reaction Si2H6* → 2 SiH3* on Ni/Si-terminated NiSi(111) precovered with 6.9 Cl per nm², periodic surface cell of 1.16 square nanometres / RPBE//rev-vdW-DF2 (remark: the surface itself rearranges; the layer rearranges into a higher form than its reference, and a lower one may exist; only an estimate, as no saddle converged) / activation barrier for the back reaction starting from separately adsorbed products 1.78 eV / apparent activation barrier, referenced to the gas-phase reactant 2.23 eV
dissociation of adsorbed CH3CH2I into adsorbed CH2CH2I and H on CH2CHCH2-precovered Ru(0001) (2.9 CH2CHCH2 per nm²), periodic surface cell of 1.02 square nanometres / rev-vdW-DF2 (remark: this method missed its lab check on clean surfaces' barriers; an adsorbed state may be short-lived) / activation barrier for the back reaction starting from separately adsorbed products 0.60 eV